{"formula": "rhombohedral Bi2Te3", "sg": "R-3m", "case": "Ta on Bi's site", "xc": "DD-RSH-CAM", "minimum Ta–Te interatomic distance in charge state +2 [Å]": 2.75, "Δr(Ta) from the lattice site, q = +2 [Å]": 0.17, "minimum Ta–Te interatomic distance in charge state +1 [Å]": 2.80, "Δr(Ta) from the lattice site, q = +1 [Å]": 0.23, "minimum Ta–Te interatomic distance in charge state 0 [Å]": 2.84, "Δr(Ta) from the lattice site, q = 0 [Å]": 0.23}